Computed values

According to r²SCAN+rVV10, C8H5ClO3 in P21/c has a hole mass (at 11° from c) of 6.0 m_e, a hole mass (along b) of 11 m_e and a hole mass (at 11° from the normal to the bc plane) of 18 m_e.
According to r²SCAN+rVV10, Ba4BiAsCl2 in P2/m has a hole mass (along b) of 0.38 m_e and a hole mass (along [101]) of 2.7 m_e.
According to r²SCAN+rVV10, C₁₀H₁₂FNO₃ in P2₁ has a hole mass (along b) of 4.0 m_e and a hole mass (along a) of 21 m_e.
At the r²SCAN+U+rVV10 level, Rb₃CrCl₆ in R3̄c shows a hole mass (in the ab plane) of 11 m_e and a hole mass (along c) of 8.9 m_e.
At the r²SCAN+rVV10 level, Rb₂GdYSe₄ in P3̄m1 shows a hole mass (in the ab plane) of 0.64 m_e.
According to DFT (r2SCAN), Ba₁₂Cl₅F₁₉ in P6̄2m has a hole mass (along c) of 5.1 m_e.
At the r²SCAN+rVV10 level, C₅H₁₀N₂O₅ in C2/c shows a hole mass (at 4° from c) of 14 m_e and a hole mass (along b) of 15 m_e.
At the r²SCAN+U level, BaSrYWO₆ in P1̄ shows a hole mass (at 14° from c) of 6.1 m_e, a hole mass (at 16° from [110]) of 10 m_e and a hole mass (at 21° from [1−10]) of 14 m_e.
According to r²SCAN+rVV10, HgIn₅Br₆ in C2/m has a hole mass (at 12° from [101]) of 0.55 m_e, a hole mass (at 21° from c) of 3.1 m_e and a hole mass (along b) of 3.6 m_e.
At the r²SCAN+rVV10 level, C15H16AlN3O in P-1 shows a hole mass (at 18° from the normal to the bc plane) of 3.5 m_e, a hole mass (at 8° from [1−1−1]) of 5.5 m_e and a hole mass (at 13° from [01−1]) of 32 m_e.
According to r²SCAN+rVV10, K2AgPu2S6 in C2/m has a hole mass (along b) of 0.42 m_e, a hole mass (along a) of 3.0 m_e and a hole mass (normal to the ab plane) of 20 m_e.
At the DFT (r2SCAN) level, LiBaPrO₃ in P2₁/m shows a hole mass (at 4° from the normal to the bc plane) of 0.88 m_e, a hole mass (at 4° from c) of 5.4 m_e and a hole mass (along b) of 5.8 m_e.
According to r²SCAN+U, Sr2MnPaO6 in I4/mmm has a hole mass (in the ab plane) of 3.9 m_e and a hole mass (along c) of 0.58 m_e.
At the r²SCAN+rVV10 level, PtF₅ (platinum pentafluoride) in C2/c shows a hole mass (at 12° from c) of 4.6 m_e, a hole mass (at 12° from the normal to the bc plane) of 7.0 m_e and a hole mass (along b) of 20 m_e.
At the DFT (r2SCAN) level, AcGaF6 in R-3m shows a hole mass (in the ab plane) of 2.0 m_e and a hole mass (along c) of 12 m_e.
At the r²SCAN+rVV10 level, C24H24CuN6O8S2 in P-1 shows a hole mass (at 10° from [1−1−1]) of 0.63 m_e, a hole mass (at 21° from [1−10]) of 3.5 m_e and a hole mass (at 23° from [110]) of 4.5 m_e.